Al20Si4P15 (Pmma, orthorhombic)
functional: r²SCAN
solar absorptance of a flat surface: 68 %
luminous transmittance in daylight (200 nm film): 1 %
optical reflectance for 555 nm light: 33 %
polarised reflectance contrast ΔR at 555 nm: 11 points

TaMn2 (Fd-3m, cubic)
functional: r²SCAN
solar absorptance of a flat surface: 39 %
luminous transmittance in daylight (10 nm film): 15 %
quasi-static Q_LSPR (−ε1/ε2) at 633 nm: 0.00
optical reflectance for 633 nm light: 57 %
average interband ε2 from 800 to 2500 nm: 49.6
⟨σ_abs⟩/V over the 700–1350 nm band for a small sphere in H₂O: 3.7 μm² per μm³

VNiAs (Pnma, orthorhombic)
functional: r²SCAN
solar absorptance of a flat surface: 47 %
luminous transmittance in daylight (200 nm film): 0.00 %
quasi-static Q_LSPR (−ε1/ε2) at 555 nm: 0.00
optical reflectance for 555 nm light: 50 %

Y14N9S5 (R-3m, rhombohedral)
functional: r²SCAN
solar absorptance of a flat surface: 55 %
luminous transmittance in daylight (200 nm film): 11 %
optical reflectance for 555 nm light: 7 %
polarised reflectance contrast ΔR at 555 nm: 11 points

Li15Mg9Pd11AgSn12 (P3m1, trigonal)
functional: r²SCAN+rVV10
solar absorptance of a flat surface: 34 %
luminous transmittance in daylight (10 nm film): 74 %
quasi-static Q_LSPR (−ε1/ε2) at 633 nm: 1.34
optical reflectance for 633 nm light: 57 %
polarised reflectance contrast ΔR at 633 nm: 2 points
red-green coordinate a* minus yellow-blue coordinate b*: 57

B2 CoGa (Pm-3m, cubic)
functional: r²SCAN
solar absorptance of a flat surface: 48 %
luminous transmittance in daylight (10 nm film): 30 %
quasi-static Q_LSPR (−ε1/ε2) at 555 nm: 0.00
optical reflectance for 555 nm light: 47 %

WMn2 (P6_3/mmc, hexagonal)
functional: r²SCAN
solar absorptance of a flat surface: 40 %
luminous transmittance in daylight (10 nm film): 14 %
quasi-static Q_LSPR (−ε1/ε2) at 633 nm: 0.00
optical reflectance for 633 nm light: 58 %
average interband ε2 from 800 to 2500 nm: 50.7
⟨σ_abs⟩/V over the 700–1350 nm band for a small sphere in H₂O: 3.5 μm² per μm³

Mn3Pt (P6_3/mmc, hexagonal)
functional: r²SCAN
solar absorptance of a flat surface: 44 %
luminous transmittance in daylight (10 nm film): 20 %
quasi-static Q_LSPR (−ε1/ε2) at 633 nm: 0.00
optical reflectance for 633 nm light: 54 %

Ca3Sc4O8 (R-3m, rhombohedral)
functional: r²SCAN
solar absorptance of a flat surface: 53 %
luminous transmittance in daylight (10 nm film): 93 %
quasi-static Q_LSPR (−ε1/ε2) at 633 nm: 0.21
optical reflectance for 633 nm light: 33 %
polarised reflectance contrast ΔR at 633 nm: 39 points
average interband ε2 from 800 to 2500 nm: 2.2